First-principles data

When PbTi2O5 in Pmmn is calculated with r²SCAN, the crystallographic density D_x is 5.78 g/cm^3, the formation energy with respect to competing phases is 39 meV/atom and the E_coh per atom is 6.10 eV atom⁻¹.

When SrCa7Sn4Se16 in C2/m, no. 12 is calculated with HSEsol, the crystallographic density D_x is 4.39 g/cm^3 and the formation energy with respect to competing phases is 48 meV/atom.

When UHfN2 in I41/amd, no. 141 is calculated with r²SCAN, the crystallographic density D_x is 14.04 g/cm^3, the formation energy with respect to competing phases is 134 meV/atom, the E_coh per atom is 7.01 eV atom⁻¹ and the electronic DOS g(E_F) is 0.46 per eV per atom.

We ran r²SCAN on Rb8Li8Mg7CoO16 in Cm, no. 8 and found that its crystallographic density D_x is 3.67 g/cm^3, its formation energy with respect to competing phases is 27 meV/atom and its E_coh per atom is 4.04 eV atom⁻¹.

When HfZr2N4 in Pnma, no. 62 is calculated with r2SCAN+rVV10, the crystallographic density D_x is 8.52 g/cm^3, the formation energy with respect to competing phases is 45 meV/atom and the E_coh per atom is 7.27 eV atom⁻¹.

When Rb2CuF5 in P4/mmm, no. 123 is calculated with r²SCAN, the crystallographic density D_x is 3.74 g/cm^3, the formation energy with respect to competing phases is -70 meV/atom and the E_coh per atom is 3.64 eV atom⁻¹.

We ran r²SCAN on Mg4NiPb in Immm, no. 71 and found that its crystallographic density D_x is 4.81 g/cm^3, its formation energy with respect to competing phases is 27 meV/atom, its E_coh per atom is 2.50 eV atom⁻¹ and its electronic DOS g(E_F) is 0.26 per eV per atom.

We ran r2SCAN+D4 on Hf3Se2 in P63/mmc and found that its crystallographic density D_x is 11.44 g/cm^3, its formation energy with respect to competing phases is -1 meV/atom and its electronic DOS g(E_F) is 0.21 per eV per atom.